We ran DD-PBE0 on HSE06 geometries on Hf on Al's site next to a vacancy of N in wurtzite AlN (P63mc) (charge 0, spin 1, about Cs symmetry, nucleus: Al with 3 N at 1.89 to 1.92 Å, 2.84 Å from the atom with the most spin) (remark: the isotropic part lacks core polarization) and found that its isotropic ²⁷Al HFCC is 82.6 MHz and its b(²⁷Al) = (A_∥ − A_iso)/2 is 8.10 MHz. When Mo on the Al site in alpha-Al₂O₃ (charge -1, spin 1, about C3 symmetry, nucleus: Al with 6 O at 1.80 to 2.00 Å, 3.29 Å from the atom with the most spin, mean of 3 alike) is calculated with DD-PBE0 on HSE06 geometries (remark: the isotropic part lacks core polarization), the isotropic ²⁷Al HFCC is 6.18 MHz and the b(²⁷Al) = (A_∥ − A_iso)/2 is 0.62 MHz. When Al on Hf's site next to Y on Zr's site in HfZrO4 (Pc) (polar orthorhombic phase, Hf and Zr in alternate (001) planes, charge -1, spin 1/2, about C1 symmetry, nucleus: Al with 6 O at 1.91 to 2.02 Å, part of the defect, 1.93 Å from the atom with the most spin) is calculated with r2SCAN on HSE06 geometries (remark: this charge is never the stable one; the isotropic part lacks core polarization), the isotropic ²⁷Al HFCC is -25.2 MHz and the b(²⁷Al) = (A_∥ − A_iso)/2 is 0.81 MHz. When Al on Si's site next to O on C's site in 4H-SiC (P63mc) (4H polytype, charge 0, spin 1/2, on the hexagonal site of C and the quasi-cubic site of Si, about C1 symmetry, nucleus: Al with 1 O at 1.94 Å and 3 C at 1.95 to 1.97 Å, part of the defect, 3.31 Å from the atom with the most spin) is calculated with DD-PBE0 on HSE06 geometries (remark: the isotropic part lacks core polarization), the isotropic ²⁷Al HFCC is 1.93 MHz and the b(²⁷Al) = (A_∥ − A_iso)/2 is 1.81 MHz.